{"formula": "trigonal Hf2ZrS3Se3", "sg": "P3m1", "case": "(0001) biaxial strain, ε = +0.75%", "xc": "rev-vdW-DF2", "remark": "doubtful: the gap is so narrow that the bands may be inverted", "hole mass (harmonic mean over directions) [m_e]": 0.251}
{"formula": "tetragonal LuBiGa2O6", "sg": "P4/mmm", "xc": "DFT (PBEsol)", "remark": "doubtful", "hole mass (harmonic mean over directions) [m_e]": 1.106}
{"formula": "monoclinic SiGe2N4", "sg": "P21/m", "case": "(010) biaxial strain, ε = +3%", "xc": "mBJ", "remark": "doubtful", "hole mass (harmonic mean over directions) [m_e]": 2.977}
{"formula": "calcium magnesium disilicate diopside", "case": "(001) biaxial strain, ε = -2%", "xc": "DFT (r2SCAN)", "remark": "doubtful", "hole mass (harmonic mean over directions) [m_e]": 3.058}
{"formula": "monoclinic zirconium titanate (ZrTiO4)", "sg": "P21", "xc": "DFT (PBEsol)", "remark": "doubtful", "hole mass (harmonic mean over directions) [m_e]": 3.366}
{"formula": "cubic sodium hexafluorogallate (Na3GaF6)", "sg": "Fm-3m", "xc": "DFT (r2SCAN)", "remark": "doubtful", "hole mass (harmonic mean over directions) [m_e]": 3.243}
{"formula": "InAl5As6", "sg": "P3m1", "case": "+1.2% shear strain between [1-100] and [11-20]", "xc": "AM05", "hole mass (harmonic mean over directions) [m_e]": 0.255, "energy relative to the unstrained cell [meV/atom]": 0.447, "shear stress [GPa]": 0.495}
{"formula": "monoclinic La4Y2O9", "sg": "C2/m", "xc": "LAK", "hole mass (harmonic mean over directions) [m_e]": 1.912}
{"formula": "orthorhombic WMo3S8", "sg": "Imm2", "case": "+0.75% [100] uniaxial strain", "xc": "PBE+D3(BJ)", "hole mass (harmonic mean over directions) [m_e]": 0.696, "energy relative to the unstrained cell [meV/atom]": 0.608, "uniaxial stress, positive in tension [GPa]": 1.626}
{"formula": "monoclinic GeSn2N4", "sg": "Pm", "xc": "DFT (PBEsol)", "remark": "doubtful", "hole mass (harmonic mean over directions) [m_e]": 1.977}
{"formula": "orthorhombic digallium tetrachloride (GaCl2)", "sg": "Pnna", "case": "(001) biaxial strain, ε = +3%", "xc": "DFT (PBEsol)", "remark": "doubtful", "hole mass (harmonic mean over directions) [m_e]": 1.762}
{"formula": "monoclinic GeSiN2O", "sg": "Cm", "case": "(100) biaxial strain, ε = -1.5%", "xc": "DFT (LDA)", "hole mass (harmonic mean over directions) [m_e]": 1.817}
{"formula": "monoclinic GeSi2N4", "sg": "Pm", "case": "(010) biaxial strain, ε = -1.5%", "xc": "GFN1-xTB (tight binding)", "hole mass (harmonic mean over directions) [m_e]": 1.909, "energy relative to the unstrained cell [meV/atom]": 6.060, "mean in-plane stress, positive in tension [GPa]": -5.594}
{"formula": "GaAlSbAs", "sg": "R3m", "xc": "PBEsol+D3", "hole mass (harmonic mean over directions) [m_e]": 0.125}
{"formula": "hafnium triselenide (HfSe3)", "case": "two-dimensional crystal, using the HfTe3 cell parameters", "xc": "DFT (PBEsol)", "hole mass (harmonic mean over directions) [m_e]": 0.266}
{"formula": "orthorhombic Sc2ZrHfO7", "sg": "Cmc21", "xc": "TPSS", "hole mass (harmonic mean over directions) [m_e]": 1.492}
{"formula": "GaB2AsSb2", "sg": "Imm2", "xc": "TPSS", "hole mass (harmonic mean over directions) [m_e]": 0.163}
{"formula": "Hf2S3Se", "sg": "P3m1", "xc": "PBE+D3(BJ)", "hole mass (harmonic mean over directions) [m_e]": 0.303}
{"formula": "trigonal W2Mo2Se3Te5", "sg": "P3m1", "case": "(0001) biaxial strain, ε = -0.8%", "xc": "DFT (LDA)", "hole mass (harmonic mean over directions) [m_e]": 0.739}
{"formula": "tetragonal sodium bismuth disulfide (NaBiS2)", "sg": "I41/amd", "case": "(001) biaxial strain, ε = +2%", "xc": "DFT (PBEsol)", "hole mass (harmonic mean over directions) [m_e]": 0.172, "energy relative to the unstrained cell [meV/atom]": 8.342, "mean in-plane stress, positive in tension [GPa]": 2.890}
{"formula": "gallium monotelluride (GaTe)", "case": "two-dimensional crystal, +1.6% equibiaxial in-plane strain", "xc": "DFT (PBE)", "hole mass (harmonic mean over directions) [m_e]": 1.535, "energy relative to the unstrained cell [meV/atom]": 3.515, "mean in-plane stress, positive in tension [N/m]": 1.026}
{"formula": "rhombohedral InGa4AlP6", "sg": "R3", "xc": "DFT (LDA)", "hole mass (harmonic mean over directions) [m_e]": 0.262}
{"formula": "Cu3NbSe2S2", "sg": "Cmm2", "case": "+0.5% biaxial strain in the (001) plane", "xc": "DFT (PBE)", "hole mass (harmonic mean over directions) [m_e]": 0.702, "energy relative to the unstrained cell [meV/atom]": 0.232, "mean in-plane stress, positive in tension [GPa]": 0.465}
{"formula": "greenockite (cadmium monosulfide)", "case": "(11-20) biaxial strain, ε = -1.2%", "xc": "rSCAN", "hole mass (harmonic mean over directions) [m_e]": 0.404, "experiment": "unstrained CdS (P63mc): hole mass 0.8 m_e (density-of-states)"}
{"formula": "orthorhombic Al2B3N4P", "sg": "Imm2", "case": "shear strain of +3.38% between the [001] and [100] directions", "xc": "DFT (PBE)", "remark": "doubtful", "hole mass (harmonic mean over directions) [m_e]": 0.420}
{"formula": "hexagonal PbSi2C3", "sg": "P63mc", "xc": "DFT (PBEsol)", "hole mass (harmonic mean over directions) [m_e]": 0.503}
{"formula": "cubic Sr2CaMoO6", "sg": "Fm-3m", "xc": "DFT (PBEsol)", "remark": "doubtful", "hole mass (harmonic mean over directions) [m_e]": 1.532}
{"formula": "Zr2N2O", "sg": "I4/mmm", "xc": "optB86b-vdW", "remark": "doubtful", "hole mass (harmonic mean over directions) [m_e]": 0.666}
{"formula": "Pb2GeSTe2", "sg": "P3m1", "xc": "DFT (PBEsol)", "remark": "doubtful", "hole mass (harmonic mean over directions) [m_e]": 0.109}
{"formula": "rhombohedral zinc silicon nitride (ZnSiN2)", "sg": "R3m", "case": "P = 15 GPa", "xc": "DFT (LDA)", "hole mass (harmonic mean over directions) [m_e]": 0.724}
{"formula": "orthorhombic Cs2Ca2Cl3Br3", "sg": "Pmm2", "xc": "optB88-vdW", "remark": "doubtful", "hole mass (harmonic mean over directions) [m_e]": 1.460}
{"formula": "T2-MgAl2C2", "xc": "DFT (PBEsol)", "hole mass (harmonic mean over directions) [m_e]": 0.607}